KMoO$_3$ (potassium molybdenum oxide) in #221 by r2SCAN (remark: the magnetic order is undecided) → largest atomic moment 0.08 μB, magnetisation 0.03 T, size of the spin polarisation at Fermi level 4 %, lead of parallel spins over the best other order 0.0 meV per magnetic atom
CsVN$_2$ (cesium vanadium nitride) in #15 by r2SCAN → net moment 0.00 μB/atom